DFT results

crystal	space group	system	functional	remark	result
La3ZnN	P4/mmm, #123	-	DFT (PBEsol)	-	lowest optical-branch frequency at the BZ center (negative for an imaginary mode) 76.13 cm⁻¹; phonon resistivity ρph perpendicular to c at T = 300 K 31.86 uOhm cm; ρc (phonon-limited, 300 K) 61.45 uOhm cm; electron-phonon coupling strength λ 0.658; mean free path of electrons at 300 K 3.490 nm
Ga7P2AsSb4	R3m, #160	-	DFT (PBEsol)	without LO-TO splitting	top zone-centre optical mode 344 cm⁻¹
rock salt titanium(III) nitride	-	-2% biaxial strain in the (111) plane	DFT-LDA	-	lowest optical-branch frequency at the BZ center (negative for an imaginary mode) 574.9 cm⁻¹
InGa2Al2As5	R3m, #160	-	PET-OMat-S (machine-learned potential)	without LO-TO splitting	top zone-centre optical mode 357 cm⁻¹
VHf2NbC4	Pmmm	-	r2SCAN meta-GGA	-	cell parameter a 3.187 Å; b-axis lattice constant 4.471 Å; c-axis lattice parameter 6.360 Å; crystal density 10.06 g/cm³; average nearest-neighbor distance 2.228 Å
Sc3S4	C2/m, #12	-	DFT (PBEsol)	-	bulk elastic modulus 70 GPa
hafnium germanate (HfGeO4)	C2/m, #12	-	DFT (PBEsol)	without LO-TO splitting	top zone-centre optical mode 909 cm⁻¹
SrScS2Cl	C2/m, #12	-	r2SCAN meta-GGA	without LO-TO splitting	top zone-centre optical mode 342 cm⁻¹